[r2SCAN] largely disordered PbSr/a-ZrO2 interface, interfacial oxygen 7 nm⁻² (remark: a learned potential made the glass): Φ_m of the separated electrode = 3.592 eV
[r2SCAN] largely disordered TiTl on amorphous Al2O3 with 4.5 O/nm² between them (remark: a learned potential made the glass): Φ_m of the separated electrode = 4.246 eV
[r2SCAN] crystalline V3Pt/a-Al2O3 interface, interfacial oxygen 2 nm⁻² (remark: a learned potential made the glass): Φ_m of the separated electrode = 4.667 eV, unrelaxed W_sep = 2.906 J m⁻²
[r2SCAN] largely disordered LaMo/a-Al2O3 interface, interfacial oxygen 7 nm⁻² (remark: a learned potential made the glass): Φ_m of the separated electrode = 2.765 eV
[r2SCAN] crystalline Mo3AlN4/a-Al2O3 interface (remark: a learned potential made the glass): Φ_m of the separated electrode = 3.406 eV, unrelaxed W_sep = 1.629 J m⁻²
[r2SCAN] largely disordered Al3Pt on amorphous ZrO2 with 4.5 O/nm² between them (remark: a learned potential made the glass): Φ_m of the separated electrode = 4.586 eV
[r2SCAN] crystalline Mo on amorphous Al2O3 (remark: a learned potential made the glass): Φ_m of the separated electrode = 4.619 eV, unrelaxed W_sep = 1.988 J m⁻²
[r2SCAN] Pb3Mo/a-HfO2 interface (remark: a learned potential made the glass): Φ_m of the separated electrode = 3.886 eV, unrelaxed W_sep = 0.379 J m⁻²
[r2SCAN] largely disordered CaMo/a-Al2O3 interface, interfacial oxygen 2 nm⁻² (remark: a learned potential made the glass): Φ_m of the separated electrode = 2.957 eV, unrelaxed W_sep = 3.340 J m⁻²
[r2SCAN] crystalline Mo3YC4/a-ZrO2 interface (remark: a learned potential made the glass): Φ_m of the separated electrode = 3.912 eV, unrelaxed W_sep = 3.692 J m⁻²
[r2SCAN] CuNi/a-ZrO2 interface (remark: a learned potential made the glass): Φ_m of the separated electrode = 4.465 eV, unrelaxed W_sep = 1.570 J m⁻²
[r2SCAN] largely disordered BeRe on amorphous Al2O3 with 4.5 O/nm² between them (remark: a learned potential made the glass): Φ_m of the separated electrode = 4.854 eV
[r2SCAN] Pt3Co/a-ZrO2 interface (remark: a learned potential made the glass): Φ_m of the separated electrode = 5.208 eV, unrelaxed W_sep = 1.786 J m⁻²
[r2SCAN] crystalline Hf/a-HfO2 interface, interfacial oxygen 2 nm⁻² (remark: a learned potential made the glass): Φ_m of the separated electrode = 4.194 eV, unrelaxed W_sep = 3.896 J m⁻²
[r2SCAN] crystalline MoC on amorphous ZrO2 (remark: a learned potential made the glass): Φ_m of the separated electrode = 4.813 eV, unrelaxed W_sep = 2.774 J m⁻²
[r2SCAN] Al/a-HfO2 interface (remark: a learned potential made the glass): Φ_m of the separated electrode = 4.148 eV, unrelaxed W_sep = 2.014 J m⁻²
[r2SCAN] Ru3Ta/a-HfSiO4 interface (remark: a learned potential made the glass): Φ_m of the separated electrode = 4.326 eV, unrelaxed W_sep = 1.327 J m⁻²
[r2SCAN] Be3Tl/a-ZrO2 interface (remark: a learned potential made the glass): Φ_m of the separated electrode = 4.109 eV, unrelaxed W_sep = 2.564 J m⁻²
[r2SCAN] Sn3W/a-ZrO2 interface (remark: a learned potential made the glass): Φ_m of the separated electrode = 4.298 eV, unrelaxed W_sep = 0.433 J m⁻²
[r2SCAN] Co3Sb on amorphous HfO2 (remark: a learned potential made the glass): Φ_m of the separated electrode = 4.469 eV, unrelaxed W_sep = 0.363 J m⁻²
[r2SCAN] Sb3Sc/a-HfO2 interface (remark: a learned potential made the glass): Φ_m of the separated electrode = 3.354 eV, unrelaxed W_sep = 1.763 J m⁻²
[r2SCAN] crystalline W3Tc on amorphous HfO2 with 2 O/nm² between them (remark: a learned potential made the glass): Φ_m of the separated electrode = 4.784 eV, unrelaxed W_sep = 3.564 J m⁻²
[r2SCAN] Ru3Lu/a-ZrO2 interface (remark: a learned potential made the glass): Φ_m of the separated electrode = 3.364 eV, unrelaxed W_sep = 3.449 J m⁻²
[r2SCAN] crystalline Nb3WC4/a-HfO2 interface, interfacial oxygen 4.5 nm⁻² (remark: a learned potential made the glass): Φ_m of the separated electrode = 5.371 eV